Simulation summary

With r2SCAN+rVV10, we obtain for a free-standing (101) film of 8 cation layers cut from polar orthorhombic (Pca21) Hf0.5Zr0.5O2 (polar axis c, Hf and Zr in alternate planes, with 3 HCl taken up on each face per 37 Å² cell) (remark: not checked against measurements; it may have no barrier to the lower form; only metastable) a mean bond length of OH bound to 2 cations (at the polarization's negative face) of 2.11 Å, a mean Bader charge of OH bound to 2 cations (at the polarization's negative face) of -0.66 e, a mean bond length of H2O bound to 1 cation (at the polarization's negative face) of 2.28 Å and a mean Bader charge of H2O bound to 1 cation (at the polarization's negative face) of 0.01 e.
With LC-ωPBE-D3(BJ)/SMD//B3LYP-D4 with no outer waters, we obtain for the aqueous conversion of [AsO2(H3SiO4)2]⁻ (tetrahedral, singlet, ligand bound by 2 O, protonated at O ×6) to [AsO(H3SiO4)2(OH)2]⁻ (trigonal bipyramidal, singlet, ligand bound by 2 O, protonated at O ×6) (balanced by liquid water; ligand, in any protonation state: silicate) (remark: not checked against measurements) a standard Gibbs energy change at 25 °C of 28.2 kJ/mol.
Calculations on a nearest-neighbor B_C–Ga_Si pair in 4H-silicon carbide (4H polytype, charge -1, spin 1/2, on the hexagonal site of Si and the quasi-cubic site of C, about Cs symmetry, nucleus: Si with 3 C at 1.89 to 1.90 Å and 1 B at 1.91 Å, 1.91 Å from the atom with the most spin, mean of 2 alike) with PBEsol on HSE06 geometries yield a net spin on the atom (in its Voronoi cell) of 0.021 electrons.
With rev-vdW-DF2, we obtain for CHOH adsorbed on the (10-15) surface of ruthenium precovered with 1.2 dmpd per nm² (1.69 nm² cell, dmpd: 2,4-dimethylpentadienyl) (remark: this method missed its lab check on clean surfaces) a formation energy (against CH4(g), H2O(g) and H2(g)) of 0.79 eV.
With DD-r2SCAN, we obtain for the point defect N_O in cubic yttrium oxide (net spin 1 μB at charge +2 and 0 μB at charge +1) (remark: one charge is never the lowest (negative U); the spin is unsure; such barriers missed their lab check, and real ones can be far lower) a classical capture barrier from the configuration-coordinate curves (electron capture at charge +2) of 1.81 eV and a Marcus capture barrier (electron capture at charge +2) of 1.31 eV.
With r2SCAN+rVV10, we obtain for the reaction AsH2C(CH3)3(g) + CH3* → AsHC(CH3)3* + CH4(g) (exchange with a surface group; the molecule's H atom bonds to the surface group's C atom, and the rest of the molecule stays on the surface) at a surface Ga atom on otherwise clean (110)-oriented GaAs surface (a neighbouring As bears H, 1.35 nm² cell) (remark: not checked against measurements) an activation barrier (from the adsorbed state) of 1.21 eV, a transition-state energy (relative to the separated reactants) of 0.11 eV and a reverse barrier (from the adsorbed products) of 1.22 eV.
Calculations on an O atom (bonded to 1 In, 1 Ga and 2 Zn; 3.24 Å from the defect) at an O vacancy holding one H (charge -1; as H on metal; the missing O was bonded to 1 In, 1 Ga and 2 Zn; nearest metals Ga at 1.5 Å, Zn at 1.9 Å, In at 2.0 Å, Zn at 2.7 Å and Zn at 2.8 Å) in amorphous In-Ga-Zn oxide (In:Ga:Zn = 5:1:6) with LAK on r2SCAN geometries (remark: such values missed their lab check; a learned potential made the glass; it may ionize in a larger cell; metals trap two of the electrons, and in HSE06 such forms are almost never as stable as charge +1) yield a quadrupole coupling C_Q of ¹⁷O of -3.38 MHz.
Calculations on HCHO(ad) → CH2(ad) + O(ad) on EtCp/Ir(111) (EtCp precoverage 1.9 × 10¹⁴ cm⁻²) (1.61 nm² cell) with optB88-vdW//rev-vdW-DF2 (remark: the same calculation in rev-vdW-DF2 missed its lab check on clean surfaces' barriers; an adsorbed state may be short-lived) yield a reverse activation barrier from the separately adsorbed products of 1.11 eV.
With G0W0@ωB97X-D3(BJ)//ωB97X-D3(BJ), we obtain for gaseous SnH2Ph (name: dihydrido(phenyl)tin) (remark: not checked against measurements) a binding energy of occupied level 1 (counted from the highest, with levels of like energy grouped) of 7.8 eV, a binding energy of occupied level 2 (counted from the highest, with levels of like energy grouped) of 9.3 eV, a binding energy of occupied level 3 (counted from the highest, with levels of like energy grouped) of 9.6 eV, a binding energy of occupied level 4 (counted from the highest, with levels of like energy grouped) of 10.4 eV, a binding energy of occupied level 5 (counted from the highest, with levels of like energy grouped) of 10.6 eV and a binding energy of occupied level 6 (counted from the highest, with levels of like energy grouped) of 11.4 eV.
With r²SCAN, we obtain for an In atom (neighbours O at 2.05, 2.17, 2.26 and 2.31 Å; H at 1.75 Å; nearest metal Ga at 2.92 Å; 1.75 Å from the defect) at an O vacancy holding one H (charge -1; as H on metal; the missing O was bonded to 2 In and 1 Ga; nearest metals Zn at 1.6 Å, Ga at 1.7 Å, In at 2.3 Å, In at 2.5 Å and In at 3.7 Å) in amorphous In-Ga-Zn-O (In:Ga:Zn = 1:2:1) (remark: such values missed their lab check, which had only other elements; a learned potential made the glass; metals trap two of the electrons, and in HSE06 such forms are almost never as stable as charge +1) a quadrupole coupling C_Q of ¹¹⁵In of -413 MHz and a field-gradient asymmetry η of 0.70.
Calculations on a shorted capacitor of polar (Pca21) Hf0.5Zr0.5O2 (001) between RuAl(110) electrodes (8 cation planes thick, ordered alloy, CsCl-type RuAl strained to fit the film, abrupt single-domain model, polarization counted from cubic fluorite, with 1/2 H added for each outermost cation at its top interface, polarized away from the top interface, at the interface that the polarization points away from) with r2SCAN+rVV10 (remark: not checked against measurements) yield an areal density of contacts from the film's H to the electrode's Ru of 6.3 per nm², a shortest length of contacts from the film's H to the electrode's Ru of 1.66 Å, a mean length of contacts from the film's H to the electrode's Ru of 1.80 Å, an areal density of contacts from the film's O to the electrode's Al of 7.6 per nm², a shortest length of contacts from the film's O to the electrode's Al of 1.80 Å and a mean length of contacts from the film's O to the electrode's Al of 1.87 Å.
Calculations on V_O with added H near the a-HfO2/a-SiO2 interface (model 2) (1.0 Å into the amorphous HfO2 from interface 1) with TASK (remark: one site in one model; shallow levels aren't counted; the passivant doesn't stay bonded at the defect; a nearby site is lower; a lower state of another sort isn't counted; its depth differs with its charge) yield a stable charge with the Fermi level at the VBM of amorphous HfO2 of 3 e and a stable charge with the Fermi level at the CBM of amorphous HfO2 of 1 e.
With HSE06 on r2SCAN geometries, we obtain for an O atom (bonded to 3 Ga; 3.45 Å from the defect) at an O vacancy (charge 0; the missing O was bonded to 3 Ga; nearest metals Ga at 1.7 Å, Ga at 1.7 Å, Ga at 2.1 Å, Ga at 3.1 Å and Ga at 3.2 Å) in glassy Ga2O3 (remark: such values missed their lab check; a learned potential made the glass) a quadrupole coupling C_Q of ¹⁷O of 5.79 MHz.
Calculations on V_O defect in the interface region of a-HfO2 on a-Al2O3 (0.9 Å into the amorphous Al2O3 from interface 1) with r²SCAN (remark: one site in one model; a metastable level in HSE06; a lower structure may be missing; the same calculation in HSE06 missed its lab check) yield a transition level above valence band of amorphous HfO2 (+2/+1) of 3.09 eV.
Calculations on a regular Si-Si bond with added OH near the interface of SiO2 on Si0.75Ge0.25(001) strained to Si (1.6 Å into the Si0.75Ge0.25 from interface 1) with TASK (remark: one site in one model; shallow levels aren't counted; a lower structure may be missing; its depth differs with its charge) yield a stable charge with the Fermi level at the VBM of Si0.75Ge0.25 of 1 e and a stable charge with the Fermi level at the CBM of Si0.75Ge0.25 of -1 e.
Calculations on an O atom (bonded to 2 In and 2 Ga; to 2 In and 1 Ga without the defect; 3.94 Å from the defect) at an O vacancy holding one H (charge -1; as H on metal; the missing O was bonded to 2 In and 1 Ga; nearest metals Ga at 1.8 Å, In at 2.0 Å, In at 2.4 Å, In at 3.4 Å and In at 3.5 Å) in amorphous indium-gallium oxide (2:1 In:Ga) with LAK on r2SCAN geometries (remark: such values missed their lab check; a learned potential made the glass; it may ionize in a larger cell; metals trap two of the electrons, and in HSE06 such forms are almost never as stable as charge +1; includes a lasting rearrangement of the glass) yield a quadrupole coupling C_Q of ¹⁷O of -1.80 MHz.